{"formula": "CoCrN2", "sg": "R3m", "xc": "r²SCAN with spin–orbit coupling", "magnetic anisotropy energy density [MJ/m³]": -1.00, "magnetic anisotropy ΔE [meV per magnetic atom]": -0.13}
{"formula": "CaMnIn4S8", "sg": "R3m", "xc": "r2SCAN", "formation energy from the elements [eV per atom]": -1.00}
{"formula": "Li2BaZn2Si2", "sg": "R-3m", "xc": "r2SCAN", "V/N [Å³ per atom]": 20.1}
{"formula": "Ru2CrGa", "sg": "Fm-3m", "xc": "r2SCAN", "magnetic moment [μ_B/atom]": 0.00}
{"formula": "CeYbPo3", "sg": "Cmcm", "xc": "r²SCAN+rVV10", "occupation n_5d per Ce atom": 1.9, "centroid of the occupied Ce 5d PDOS (EF = 0) [eV]": -2.07, "occupation n_4f per Ce atom": 1.2, "centroid of the occupied Ce 4f PDOS (EF = 0) [eV]": -0.28, "occupation n_5d per Yb atom": 1.8, "centroid of the occupied Yb 5d PDOS (EF = 0) [eV]": -3.74}
{"formula": "YSn2Ge", "sg": "P4/mmm", "xc": "r2SCAN", "electric field gradient Vzz at Y [×10²¹ V/m²]": 1.62, "Y-site field-gradient asymmetry parameter": 0.00, "electric field gradient Vzz at Sn [×10²¹ V/m²]": 14.3, "Sn-site field-gradient asymmetry parameter": 0.04, "electric field gradient Vzz at Ge [×10²¹ V/m²]": 13.6, "Ge-site field-gradient asymmetry parameter": 0.00}
{"formula": "Ba3PaTi2O9", "sg": "P-3m1", "xc": "r2SCAN", "density of electronic states at εF [per eV per atom]": 0.24}
{"formula": "RbPaSeS2", "sg": "P4/mmm", "xc": "HSE06", "calculated band gap Eg [eV]": 1.86}
{"formula": "LaErS3", "sg": "P21/m", "xc": "r2SCAN", "mh* (16° from a*) [m₀]": 0.44, "hole eff. mass (b direction) [m₀]": 1.1, "effective mass of holes at 16° to the c-axis [m₀]": 1.6}
{"formula": "Y3In3ZrSe8", "sg": "R-3m", "xc": "r²SCAN+rVV10", "rigidity modulus [GPa]": 25.1, "Young's modulus [GPa]": 61.3, "Poisson's ratio": 0.22, "ρ_calc [g/cc]": 5.14, "B [GPa]": 36.5, "universal elastic anisotropy index": 0.53}
{"formula": "V2Ru2Ga", "sg": "Cmcm", "xc": "r2SCAN", "minimum V–Ru interatomic distance [angstrom]": 2.52, "minimum Ru–Ga interatomic distance [angstrom]": 2.58}
{"formula": "KTiS2", "sg": "R3m", "xc": "r2SCAN", "optical reflectivity R at 450 nm [%]": 23, "optical reflectivity R at 550 nm [%]": 19, "optical reflectivity R at 633 nm [%]": 17, "optical reflectivity R at 650 nm [%]": 16}
{"formula": "BaAg2MnV2O8", "sg": "P-3", "xc": "r²SCAN+U", "magnitude of the V quadrupole coupling constant [MHz]": 0.234, "highest ν_NQR(V) [MHz]": 0.050}
{"formula": "LaRuO4F", "sg": "C2/m", "xc": "r2SCAN", "C46 [GPa]": 1.0}
{"formula": "C3H3O3N2Br", "sg": "P21/m", "xc": "r²SCAN+rVV10", "Bader partial charge averaged over C sites [e]": 0.74, "Bader partial charge averaged over H sites [e]": 0.08, "Bader partial charge averaged over O sites [e]": -0.66, "Bader partial charge averaged over N sites [e]": -0.31, "Bader partial charge averaged over Br sites [e]": 0.14}
{"formula": "Cr2S2ICl", "sg": "Pmm2", "xc": "r²SCAN+rVV10", "magnetic moment [μ_B/atom]": 1.00}